Ag2Cu2AsO6 (C2/m) | r2SCAN+U | total magnetic moment per atom 0.00 μB per atom
Tl3MnCr3Se8 (R-3m) | r2SCAN | unscreened plasma frequency 1.41 eV | √⟨v_F²⟩ 3.66 ×10⁵ m/s | product of electrical resistivity ρ and carrier mean free path λ 94.2 ×10⁻¹⁶ Ω m² | minimum plasma frequency 1.39 eV | maximum Drude plasma frequency 1.45 eV | product of bulk resistivity and mean free path (ρ$_{0λ}$) along the optimal axis 93.7 ×10⁻¹⁶ Ω m²
NaBa$_{4}$B$_{10}$O$_{18}$ClF$_{2}$ (P2$_{1}$/c, No. 14) | r2SCAN | formation energy -2.92 eV per atom
Sr6TiRu2O12 (C2/m) | r2SCAN | principal EFG component V$_{zz}$ at the Ti site 0.81 ×10²¹ V/m² | Ti-site field-gradient asymmetry parameter 0.59 | absolute value of eQV_zz/h at the titanium nucleus 4.84 MHz | highest nuclear quadrupole resonance frequency of titanium 0.999 MHz | principal EFG component V$_{zz}$ at the Ru site 11.9 ×10²¹ V/m² | Ru-site field-gradient asymmetry parameter 0.27
Sr-Au-Ga compound Sr$_{3}$Au$_{4}$Ga$_{4}$ (Immm, No. 71) | r2SCAN | maximum ρλ over the transport axes 31.9 ×10⁻¹⁶ Ω m²
Y-Ru-Ag compound Y$_{2}$RuAg (Fm-3m, No. 225) | r2SCAN | calculated E$_{gap}$ 0.00 eV
C$_{12}$H$_{8}$CdN$_{2}$O$_{5}$ (P-1, No. 2) | r2SCAN+rVV10 shifted to the HSE06 gap | direct-transition absorption onset at α = 1 × 10⁴ cm⁻¹ 3.64 eV | calculated blueshift of the absorption onset from the bandgap 0.13 eV | direct-transition absorption onset at α = 10 × 10⁴ cm⁻¹ 3.67 eV | absorption coefficient at 589 nm from direct transitions 0.00 per μm | η$_{max}$ of an ideal 0.5 μm thick solar cell (direct transitions only) 0.7 %
HfTaSe$_{4}$ (hafnium tantalum selenide) (C2/m, No. 12) | r2SCAN+rVV10 | d$_{NN}$(Ta–Se) 2.60 Å | d$_{NN}$(Hf–Se) 2.65 Å
Ag$_{2}$Au$_{2}$Sb (silver gold antimonide) (P4/mbm, No. 127) | r2SCAN | maximum ρλ over the transport axes 13.1 ×10⁻¹⁶ Ω m²
Cu$_{3}$InO$_{6}$ (copper indium oxide) (Cmmm, No. 65) | r2SCAN | formation energy -0.89 eV per atom
PS$_{2}$ (C2, No. 5) | r2SCAN+rVV10 | DOS effective mass m*$_{DOS}$ (holes) 2.8 m_e | effective density of states for holes at T = 300 K 1.2e+20 per cm³ | VB1–VB2 splitting 0.02 eV
CaLaON (R3m, No. 160) | r2SCAN | effective mass of electrons in the (001) plane 0.70 m_e | effective electron mass in the c direction 0.55 m_e
Co-Pt compound CoPt$_{7}$ (Fm-3m, No. 225) | r2SCAN | formation energy -0.08 eV per atom
LaIr2Zn2 (P4/mmm) | r2SCAN | real part of the dielectric function at 633 nm -6.6 | imaginary dielectric function ε$_{2}$(633 nm) 25
Mo-Ni-Pt compound MoNi$_{4}$Pt$_{3}$ (Immm, No. 71) | r2SCAN | Bader volume averaged over Mo sites 12.1 Å3 | Bader volume averaged over Ni sites 10.6 Å3 | Bader volume averaged over Pt sites 16.6 Å3
ScIn$_{3}$F$_{6}$ (scandium indium fluoride) (Fmmm, No. 69) | r2SCAN | electron effective mass m$_{n}$* (density of states) 1.1 m_e | effective density of states in the conduction band at 300 K 3.1e+19 per cm³ | energy difference between the first and second conduction bands 1.84 eV | m$_{h}$* 2.0 m_e | DOS effective mass m*$_{DOS}$ (holes) 6.3 m_e | effective density of states for holes at T = 300 K 4e+20 per cm³
Zr2Co3Ir (R-3m) | r2SCAN | Co–Co nearest-neighbor distance 2.41 Å | d$_{NN}$(Co–Ir) 2.61 Å | d$_{NN}$(Zr–Co) 2.85 Å
AlHCl$_{4}$ (C2/c, No. 15) | r2SCAN+rVV10 | Bader volume averaged over Al sites 4.2 Å3 | Bader volume averaged over H sites 2.6 Å3 | Bader volume averaged over Cl sites 28.7 Å3
YFe$_{3}$CoB (yttrium iron cobalt boride) (P6/mmm, No. 191) | r2SCAN | Bader volume averaged over Y sites 14.3 Å3 | Bader volume averaged over Fe sites 13.2 Å3 | Bader volume averaged over Co sites 14.7 Å3 | Bader volume averaged over B sites 10.3 Å3
SrPd2F11 (I4/mcm) | HSE06 | calculated minimum vertical gap between the valence and conduction bands 0.21 eV
CuMn$_{2}$(AsO$_{4}$)$_{2}$ (P-1, No. 2) | r2SCAN+U | average spin moment per Cu atom including induced moments 1 μB | average spin moment per Mn atom including induced moments 5 μB
BaYSi$_{4}$N$_{7}$ (P6$_{3}$mc, No. 186) | r2SCAN+SOC | valence-band spin splitting 0.00 meV | conduction-band spin splitting Δ$_{c}$ 0.00 meV
Cu$_{10}$Zn$_{2}$Sb$_{4}$S$_{13}$ (I-42m, No. 121) | r2SCAN | atomic volume 19.2 Å^3/atom
Ca-Cu-Au-Al compound Ca$_{2}$CuAu$_{4}$Al$_{3}$ (P-4m2, No. 115) | r2SCAN | DOS at the Fermi level (SOC included) 0.43 per eV per atom
Cs$_{2}$K$_{2}$B$_{10}$O$_{17}$ (C2/c, No. 15) | r2SCAN | c-axis hole mass m$_{h}$,c 2.0 m_e | m$_{h}$* along b 7.0 m_e | m$_{h}$* normal to the bc plane 26 m_e
BaLaCrTiO6 (Pmma) | r2SCAN+U | total magnetic moment per atom 0.00 μB per atom
C$_{28}$H$_{20}$N$_{2}$ (P-1, No. 2) | r2SCAN+rVV10 | formation energy relative to the convex hull 199 meV/atom | cohesion energy 5.39 eV per atom | density ρ 1.36 g/cm³
Ag$_{2}$USb$_{2}$S$_{6}$ (C2/m, No. 12) | r2SCAN shifted to the HSE06 gap | n(589 nm) nearly ⊥ ab 3.19 | n (E ∥ b, λ = 589 nm) 3.69 | index of refraction at 589 nm along a principal axis tilted 10° from a 4.61
C11H16NO5P (P21) | r2SCAN+rVV10 | second-order elastic constant C$_{11}$ 32.1 GPa | second-order elastic constant C$_{12}$ 24.2 GPa | second-order elastic constant C$_{13}$ 8.8 GPa | second-order elastic constant C$_{22}$ 33.4 GPa | second-order elastic constant C$_{23}$ 11.2 GPa | second-order elastic constant C$_{33}$ 18.0 GPa
C$_{17}$H$_{14}$ClFN$_{2}$O (P-1, No. 2) | HSE06 | calculated E$_{gap}$ 3.68 eV
K-Au-Bi compound K$_{2}$AuBi (Cmcm, No. 63) | r2SCAN+rVV10 | bulk elastic modulus 19 GPa
Ti$_{6}$Ga$_{2}$C (titanium gallium carbide) (Fm-3m, No. 225) | r2SCAN | Bader partial charge averaged over Ti sites 0.94 e | Bader partial charge averaged over Ga sites -1.69 e | Bader partial charge averaged over C sites -2.26 e